Within r2SCAN+rVV10, In7AlSb8 [F-43m, cubic] is found to have a centroid of the In-projected phonon DOS of 115 cm^-1, a centroid of the Al-projected phonon DOS of 257 cm^-1 and a centroid of the Sb-projected phonon DOS of 122 cm^-1.
Within r2SCAN+rVV10, AgSb2TeSe3 [R-3m] is found to have a centroid of the Ag-projected phonon DOS of 85 cm^-1, a centroid of the Sb-projected phonon DOS of 94 cm^-1, a centroid of the Te-projected phonon DOS of 85 cm^-1 and a centroid of the Se-projected phonon DOS of 118 cm^-1.
Within r2SCAN, Cs2AuH5 [I4mm, tetragonal] is found to have a centroid of the Cs-projected phonon DOS of 51 cm^-1, a centroid of the Au-projected phonon DOS of 70 cm^-1 and a centroid of the H-projected phonon DOS of 987 cm^-1.
Within r2SCAN, Pr2O3 [Ia-3] is found to have a centroid of the Pr-projected phonon DOS of 146 cm^-1 and a centroid of the O-projected phonon DOS of 365 cm^-1.
Within r2SCAN+U, Cu2AlCrO4 [P-3m1, trigonal] is found to have a centroid of the Cu-projected phonon DOS of 169 cm^-1, a centroid of the Al-projected phonon DOS of 410 cm^-1, a centroid of the Cr-projected phonon DOS of 331 cm^-1 and a centroid of the O-projected phonon DOS of 523 cm^-1.
spinel MnCr2S4 was studied in r2SCAN, where its centroid of the Mn-projected phonon DOS equals 174 cm^-1, its centroid of the Cr-projected phonon DOS equals 236 cm^-1 and its centroid of the S-projected phonon DOS equals 268 cm^-1.
Sr2YMn3O8 [P4/mmm, tetragonal] was studied in r2SCAN+U, where its average phonon frequency equals 302 cm^-1, its Debye temperature from the mean phonon frequency equals 579 K, its largest gap in the vibrational density of states (VDOS) equals 0 cm^-1, its E_ZPE equals 56.1 meV/atom and its heat capacity per unit mass at constant volume and 298 K equals 0.515 kJ/(kg K).
Within r2SCAN+rVV10, Bi2Sn4Se7 [C2/m, monoclinic] is found to have a centroid of the Bi-projected phonon DOS of 65 cm^-1, a centroid of the Sn-projected phonon DOS of 81 cm^-1 and a centroid of the Se-projected phonon DOS of 104 cm^-1.